First-principles data

Within PBEsol, Ni2PtFe (Pmma) ((100) in-plane biaxial strain of +1.5%) is found to have a density of electronic states g(E) within roughly 0.2 eV on either side of the Fermi level of 0.806 states/eV per atom, a spin polarisation near the Fermi level of -56.41 %, a maximum site-projected spin moment of 2.996 μ_B, a strain energy of 6.812 meV/atom and a mean in-plane stress (negative in compression) of 6.133 GPa.

fcc In was studied in PBEsol, where its density of electronic states g(E) within roughly 0.2 eV on either side of the Fermi level equals 0.451 states/eV per atom, its average vF equals 14.64 10⁵ m/s, its elastic constant C11 equals 43.92 GPa, its elastic constant C12 equals 44.72 GPa and its elastic constant C44 equals 10.14 GPa.

Within PW91, Ti2ZrN3 (P-3m1) ((10-10) in-plane biaxial strain of +3%) is found to have a density of electronic states g(E) within roughly 0.2 eV on either side of the Fermi level of 0.399 states/eV per atom.

V8CN (P4/mmm) (pressurized to 3 GPa) was studied in PBE, where its density of electronic states g(E) within roughly 0.2 eV on either side of the Fermi level equals 1.278 states/eV per atom.

Within r2SCAN, SrSn3 (Pm-3m) (remark: doubtful) is found to have a density of electronic states g(E) within roughly 0.2 eV on either side of the Fermi level of 0.336 states/eV per atom and an average vF of 5.474 10⁵ m/s.

VTaO4 (Cmmm) (fixed TaNbO4 cell) was studied in PBE, where its density of electronic states g(E) within roughly 0.2 eV on either side of the Fermi level equals 0.420 states/eV per atom and its spin polarisation near the Fermi level equals 82.44 %.

Within rev-vdW-DF2, ZrMoTe4 (P2/m) is found to have a density of electronic states g(E) within roughly 0.2 eV on either side of the Fermi level of 0.707 states/eV per atom.

Within r2SCAN, GaCuO2 (R3m) (uniaxially strained by +2.25% along [11-20]) is found to have a density of electronic states g(E) within roughly 0.2 eV on either side of the Fermi level of 0.321 states/eV per atom.

Within PBEsol, NbTaC2 (Pmm2) is found to have a density of electronic states g(E) within roughly 0.2 eV on either side of the Fermi level of 0.809 states/eV per atom.

Within LAK, Co3Ti3Ge2Si (P-6) is found to have a density of electronic states g(E) within roughly 0.2 eV on either side of the Fermi level of 0.668 states/eV per atom.

PbZrNAs (P3m1) (at 2 GPa) was studied in PBE, where its density of electronic states g(E) within roughly 0.2 eV on either side of the Fermi level equals 0.403 states/eV per atom and its average vF equals 7.158 10⁵ m/s.

Within PBEsol, NiScRbN2 (P-4m2) is found to have a density of electronic states g(E) within roughly 0.2 eV on either side of the Fermi level of 0.195 states/eV per atom.

B32 GaLi was studied in PBEsol (remark: doubtful), where its density of electronic states g(E) within roughly 0.2 eV on either side of the Fermi level equals 0.139 states/eV per atom, its intraband plasma frequency ωp (isotropic average) equals 3.041 eV and its bulk resistivity × MFP, directional mean equals 38.24 10⁻¹⁶ Ω m².

rock-salt InTe was studied in LDA, where its density of electronic states g(E) within roughly 0.2 eV on either side of the Fermi level equals 0.440 states/eV per atom and its average vF equals 10.54 10⁵ m/s.

Within PBEsol, TiTaN2 (Imm2) (+3% biaxial strain parallel to (010), zero out-of-plane strain) is found to have a density of electronic states g(E) within roughly 0.2 eV on either side of the Fermi level of 0.732 states/eV per atom, an average vF of 2.292 10⁵ m/s, a strain energy of 41.33 meV/atom and a mean in-plane stress (negative in compression) of 20.26 GPa.

Within PBEsol, L12 ScGa3 (Pm-3m) is found to have a density of electronic states g(E) within roughly 0.2 eV on either side of the Fermi level of 0.412 states/eV per atom.